Relaxed structures from a DFT study of C on Al's site next to La on Al's site in Al2O3 (R-3c)

They can include metastable forms, forms that only their symmetry keeps from distorting, and reference structures, such as a clean host or a free molecule. Many lattices were held, and may come from another functional. Learned potentials proposed many of the starting structures, and made any amorphous part.

A supercell with the defect (74 Al, 1 C, 1 La and 114 O atoms, charge -2, net moment 1 μB), relaxed in HSE06:
190
Lattice="4.7596 10.9917 -4.3321 7.1393 -9.6178 -4.3321 -11.8989 -1.374 -4.3321" pbc="T T T"
Al 0.024 0.038 -11.077
Al 0.055 -2.694 -10.602
Al -2.339 1.343 -10.626
Al 2.413 1.391 -10.585
O -0.894 -4.139 -9.83
O -3.2 -0.075 -9.788
O -0.71 1.256 -9.757
O -3.004 2.856 -9.786
O 1.646 2.865 -9.766
O -3.158 -5.375 -9.678
O -3.123 -2.863 -9.738
O 1.685 -2.851 -9.702
O -0.689 -1.269 -9.745
O 4.039 -1.26 -9.735
O 1.474 0.009 -9.735
O 6.222 -0.002 -9.739
O 4.041 1.265 -9.727
O -0.899 4.137 -9.746
O -3.097 5.382 -9.741
Al -4.589 2.715 -8.982
Al -4.793 -5.502 -8.888
Al -0.01 -5.499 -8.859
Al -2.308 -1.419 -8.9
Al 2.401 -1.36 -8.888
Al 7.132 -1.36 -8.905
Al 0.022 2.746 -8.916
Al -2.38 6.89 -8.911
Al 4.748 2.753 -8.764
Al -4.575 -0.035 -8.498
Al -4.758 -8.235 -8.426
Al -2.415 -4.158 -8.398
Al 2.382 -4.1 -8.414
Al 0.038 -0.01 -8.43
Al 4.752 0.019 -8.418
Al 9.538 -0.007 -8.432
Al -2.338 4.13 -8.427
Al 2.395 4.122 -8.409
Al -4.756 8.263 -8.415
C -6.761 1.206 -8.05
La -7.162 3.94 -7.779
O -6.274 -0.085 -7.667
O -3.834 -9.595 -7.577
O -6.391 -8.358 -7.591
O -1.648 -8.338 -7.594
O -4.042 -6.747 -7.566
O 0.714 -6.749 -7.59
O -6.223 -5.48 -7.572
O 3.263 -5.506 -7.611
O -4.054 -4.218 -7.557
O 0.735 -4.237 -7.601
O 5.424 -4.224 -7.587
O -1.628 -2.68 -7.597
O -6.409 -2.6 -7.59
O 3.109 -2.637 -7.565
O 7.778 -2.591 -7.565
O -3.787 -1.409 -7.585
O 0.93 -1.388 -7.571
O 5.649 -1.358 -7.565
O 10.448 -1.393 -7.58
O -1.58 -0.171 -7.568
O 3.096 -0.124 -7.579
O 7.88 -0.115 -7.596
O -3.78 1.385 -7.643
O 0.725 1.476 -7.602
O 5.494 1.457 -7.569
O 10.272 1.482 -7.595
O -5.842 2.195 -7.638
O -1.426 2.747 -7.59
O 3.252 2.727 -7.617
O 8.106 2.74 -7.621
O -4.028 3.963 -7.601
O 0.724 4.019 -7.597
O -1.648 5.619 -7.586
O 3.1 5.627 -7.583
O -6.218 5.9 -7.564
O -3.79 6.896 -7.575
O 0.911 6.876 -7.584
O -1.639 8.15 -7.579
O -6.413 8.226 -7.596
O -1.465 -5.472 -7.545
O 5.498 4.021 -7.548
O -4.044 9.719 -7.535
Al -7.116 -6.872 -6.752
Al 2.383 1.391 -6.754
Al 7.146 1.376 -6.817
Al -2.368 -6.885 -6.735
Al 2.351 -6.891 -6.742
Al 0.011 -2.766 -6.727
Al -4.776 -2.73 -6.728
Al 4.74 -2.744 -6.727
Al 9.402 -2.695 -6.694
Al -2.271 1.322 -6.73
Al -4.664 5.511 -6.722
Al -0.003 5.499 -6.744
Al -2.374 9.654 -6.74
Al 4.748 5.465 -6.643
Al 4.733 -5.496 -6.256
Al 7.098 -1.36 -6.263
Al -0.015 2.756 -6.282
Al 7.14 6.847 -6.253
Al -2.366 6.905 -6.263
Al 2.39 6.861 -6.252
Al 2.358 -9.603 -6.24
Al -4.741 -5.484 -6.247
Al -0.005 -5.528 -6.234
Al -2.367 -1.398 -6.244
Al 2.366 -1.366 -6.247
Al -7.167 -1.26 -6.212
Al -4.689 2.562 -6.213
Al -9.562 2.689 -6.233
Al 4.798 2.741 -5.795
O -5.53 4.182 -5.551
O 1.591 2.605 -5.47
O 6.654 2.62 -5.535
O -0.781 4.241 -5.457
O 3.858 4.243 -5.484
O 4.032 6.82 -5.456
O 4.03 -9.746 -5.411
O 1.64 -8.126 -5.384
O 6.39 -8.14 -5.427
O -0.924 -6.873 -5.392
O 3.824 -6.86 -5.418
O -3.105 -5.601 -5.411
O 1.649 -5.602 -5.417
O 6.363 -5.605 -5.39
O -5.493 -4.002 -5.413
O -0.715 -4.018 -5.41
O 4.017 -4.01 -5.413
O -3.299 -2.758 -5.415
O 1.463 -2.761 -5.411
O -8.051 -2.73 -5.414
O 6.194 -2.741 -5.403
O -10.249 -1.478 -5.416
O -5.481 -1.477 -5.432
O -0.72 -1.511 -5.411
O 4.018 -1.497 -5.404
O -3.072 0.078 -5.389
O 1.63 0.091 -5.404
O 6.429 0.114 -5.427
O 3.78 1.279 -5.437
O -10.501 1.371 -5.388
O -0.905 1.36 -5.418
O -3.066 2.607 -5.41
O -7.914 2.765 -5.425
O 6.306 5.422 -5.448
O -3.301 5.489 -5.423
O 1.383 5.51 -5.44
O -0.755 6.777 -5.407
O 1.649 8.347 -5.412
O 6.439 8.37 -5.427
O 3.838 9.621 -5.421
O -7.911 0.06 -5.318
O -5.55 1.355 -5.268
Al 4.75 -8.24 -4.597
Al -2.372 -4.129 -4.56
Al 2.377 -4.131 -4.56
Al -9.517 0.012 -4.552
Al 0.003 -0.02 -4.565
Al 4.765 -0.036 -4.579
Al -2.391 4.101 -4.571
Al 2.195 4.089 -4.575
Al 4.781 8.254 -4.611
Al -4.744 -0.022 -4.524
Al -7.13 1.381 -4.317
Al 2.359 -6.869 -4.081
Al 0.008 -2.77 -4.071
Al -4.757 -2.75 -4.09
Al 4.752 -2.74 -4.081
Al -2.385 1.35 -4.077
Al 2.353 1.4 -4.059
Al -0.071 5.523 -4.089
O 3.139 -5.384 -3.264
O -1.659 -2.85 -3.265
O 2.775 2.937 -3.281
O 0.671 4.108 -3.287
O 0.936 -4.135 -3.233
O 3.119 -2.854 -3.243
O -4.026 -1.28 -3.244
O 0.741 -1.279 -3.242
O -6.201 -0.004 -3.23
O -1.459 -0.022 -3.249
O 3.33 0.036 -3.235
O -3.991 1.242 -3.183
O 0.685 1.23 -3.245
O -1.702 2.846 -3.242
O 2.622 5.406 -3.216
Al -2.386 -1.382 -2.406
Al 2.403 -1.363 -2.394
Al -0.05 2.731 -2.415
Al 0.003 -0.003 -1.927
